Calculated properties

Calculations on the bond scission of adsorbed CH3NH that gives CH2NH* and H* on tungsten (110) with rev-vdW-DF2 (remark: this method missed its lab check) yield a forward activation barrier from the adsorbed reactant of 0.62 eV.